Formula; Symmetry; Theory; Shortest distance from Hf to its first shell of neighbours [Å]; Longest distance from Hf to its first shell of neighbours [Å]
Nb5Hf; C2/m, No. 12; DFT (r2SCAN); 2.955; 3.359
HfVI6; C2/m; r2SCAN+D3(BJ); 2.841; 2.841